Calculated properties

* amorphous InGaZnO4 generated with a cooling rate of 270 K/ps, In atom (bonded to 5 O at 2.06 to 2.23 Å), pristine, quenched model 5: HSE06 on r2SCAN geometries (remark: such values missed their lab check, which had only other elements; a learned potential made the glass) quadrupole coupling constant C_Q of ¹¹⁵In 387 MHz
* one Zn adatom on Stone-Wales-defective free-standing graphene: r2SCAN+rVV10 (remark: this method missed its lab check) E_ads at the most favorable site, referenced to the isolated atom, positive for binding 0.18 eV, energy at the top of the pass-through barrier, relative to the atom far from the sheet 5.52 eV, energy of the Zn atom at its global minimum site, bulk Zn as reference 1.50 eV, transition-state energy for passing through the sheet, relative to bulk Zn 7.20 eV, energy relative to an adatom on the pristine sheet at its deepest site -0.04 eV, transition-state energy of through-layer migration, adatom on the pristine layer as reference 5.66 eV